Simulation summary

With HISS, we obtain for F on C's site next to a vacancy of Si in 4H-SiC (space group P63mc) (on the hexagonal site of Si and the quasi-cubic site of C, net spin 1 μB at charge -2 and 0 μB at charge -3, in a metastable form at charge -3) (remark: such barriers missed their lab check, and real ones can be far lower) a classical thermal barrier for electron capture from the 1D configuration-coordinate model, starting charge state -2 of 0.00 eV and an Eb (Marcus), electron capture, q = -2 of 0.00 eV.
With HISS, we obtain for a Na-for-Hf substitution in m-HfO₂ (net spin 1 μB at charge 0 and 0 μB at charge -1, in a metastable form at charge -1) (remark: one vibration describes it poorly; the host also self-traps holes; from an extrapolated curve; such barriers missed their lab check, and real ones can be far lower) a height of the crossing point above the initial-state minimum in the configuration coordinate diagram, hole capture at q = -1 of 0.05 eV.
Calculations on Sc in an interstitial position in diamond cubic Si (net spin 1 μB at charge +2 and 2 μB at charge +1) with DD-r2SCAN (remark: the spin is unsure; from an extrapolated curve; such barriers missed their lab check, and real ones can be far lower) yield a classical thermal barrier for electron capture from the 1D configuration-coordinate model, starting charge state +2 of 1.76 eV and a height of the crossing point above the initial-state minimum in the configuration coordinate diagram, hole capture at q = +1 of 0.88 eV.
With r²SCAN, we obtain for a Tc-for-Ga substitution in monoclinic Ga₂O₃ (on the Ga site with 4 O neighbours at a mean 1.84 Å, net spin 1 μB at charge +3 and 2 μB at charge +2, in a metastable form at charge +2) (remark: the host also self-traps holes; such barriers missed their lab check, and real ones can be far lower) a height of the crossing point above the initial-state minimum in the configuration coordinate diagram, hole capture at q = +2 of 0.08 eV and a hole capture barrier from Marcus theory (initial charge state +2) of 0.08 eV.
With r²SCAN, we obtain for an O vacancy defect in ZnGaInO₄ (space group P2/m) (with its cations ordered, on the O site with 3 In + 1 Zn neighbours at a mean 2.12 Å, net spin 1 μB at charge +1 and 0 μB at charge 0, in a metastable form at charge 0) (remark: one charge is never the lowest (negative U); one vibration describes it poorly; such barriers missed their lab check, and real ones can be far lower) a classical thermal barrier for electron capture from the 1D configuration-coordinate model, starting charge state +1 of 0.10 eV, an Eb (Marcus), electron capture, q = +1 of 0.09 eV and a hole capture barrier from Marcus theory (initial charge state 0) of 0.08 eV.
Calculations on a N vacancy defect neighboring a Ca-for-Ga substitution in wurtzite GaN (net spin 1 μB at charge +1 and 0 μB at charge 0) with HSE (remark: such barriers missed their lab check, and real ones can be far lower) yield a classical thermal barrier for electron capture from the 1D configuration-coordinate model, starting charge state +1 of 0.48 eV, an Eb (Marcus), electron capture, q = +1 of 0.52 eV and a hole capture barrier from Marcus theory (initial charge state 0) of 0.00 eV.
With HISS, we obtain for a P vacancy defect in zinc-blende InP (net spin 1 μB at charge +2 and 0 μB at charge +1) (remark: one charge is never the lowest (negative U); one vibration describes it poorly; such barriers missed their lab check, and real ones can be far lower) a height of the crossing point above the initial-state minimum in the configuration coordinate diagram, hole capture at q = +1 of 0.06 eV.
With r²SCAN, we obtain for a silicon–nitrogen divacancy in β-Si₃N₄ (on the N site with 3 Si neighbours at a mean 1.73 Å, net spin 1 μB at charge -2 and 0 μB at charge -3) (remark: one charge is never the lowest (negative U); from an extrapolated curve; such barriers missed their lab check, and real ones can be far lower) a height of the crossing point above the initial-state minimum in the configuration coordinate diagram, hole capture at q = -3 of 1.24 eV.
Calculations on a W-for-Zr substitution in monoclinic ZrO₂ (space group P2₁/c) (net spin 2 μB at charge 0 and 3 μB at charge -1) with HSE (remark: such barriers missed their lab check, and real ones can be far lower) yield a classical thermal barrier for electron capture from the 1D configuration-coordinate model, starting charge state 0 of 0.15 eV.
Calculations on a Cu-for-Si substitution in alpha-quartz SiO₂ (space group P3₂21) (net spin 3 μB at charge 0 and 2 μB at charge -1) with r²SCAN (remark: such barriers missed their lab check, and real ones can be far lower) yield a height of the crossing point above the initial-state minimum in the configuration coordinate diagram, hole capture at q = -1 of 0.30 eV and a hole capture barrier from Marcus theory (initial charge state -1) of 0.18 eV.
With r²SCAN, we obtain for a Ru-for-Al substitution in α-Al₂O₃ (space group R3̄c) (net spin 2 μB at charge +1 and 1 μB at charge 0) (remark: from an extrapolated curve; such barriers missed their lab check, and real ones can be far lower) a height of the crossing point above the initial-state minimum in the configuration coordinate diagram, hole capture at q = 0 of 0.41 eV.
Calculations on an In vacancy defect in bixbyite In₂O₃ (space group Ia3̄) (on the In site with 6 O neighbours at a mean 2.19 Å, net spin 2 μB at charge +1 and 1 μB at charge 0) with HISS (remark: the same atoms are lower as another defect; the host also self-traps holes; from an extrapolated curve; such barriers missed their lab check, and real ones can be far lower) yield a height of the crossing point above the initial-state minimum in the configuration coordinate diagram, hole capture at q = 0 of 0.01 eV.